First-principles data

Within r2SCAN+rVV10, the reaction Mg(C5H5)2(g) + NH2* → NH(MgC5H5)* + C5H6(g) (exchange with a surface group; the two bonds swap partners) at a surface Al atom on otherwise adsorbate-free AlN(101̄0) surface (a neighbouring N bears H, 1.23 nm² cell) (remark: crowded by its periodic images) is found to have a transition-state Bader charge of the reacting N atom of -1.84 e, a transition-state Bader charge of the reacting H atom of 0.19 e and a transition-state Bader charge of the reacting Mg atom of 1.70 e.